Calculated properties

Calculations on tetragonal SnAu₂Sb (P4/mmm) with optB88-vdW yield a calculated band gap of 0.00 eV.
Calculations on monoclinic Co₁₆RuFe (C2/m) with hybrid DFT (HSE06) yield a calculated band gap of 0.00 eV.